Computed values

| Crystal | Space group | System | Method | Remark | Result |
|---|---|---|---|---|---|
| monoclinic Ca2CdS2Se2Zn | Pm, No. 6 | superlattice, 2/2 stacking | DFT (r2SCAN) | doubtful | directional harmonic mean hole mass ⟨1/mh*⟩⁻¹ 1.864 mₑ |
| orthorhombic OPtSn | Pca21, No. 29 | - | DFT (r2SCAN) | - | directional harmonic mean hole mass ⟨1/mh*⟩⁻¹ 1.110 mₑ |
| rhombohedral LaRbS2 | R-3m, No. 166 | - | hybrid DFT (HSE06) | - | directional harmonic mean hole mass ⟨1/mh*⟩⁻¹ 0.731 mₑ |
| orthorhombic C4Cu2KRb | Pmmm, No. 47 | superlattice, 2/2 stacking | DFT (r2SCAN) | - | directional harmonic mean hole mass ⟨1/mh*⟩⁻¹ 1.280 mₑ; median optical excitation energy 4.413 eV |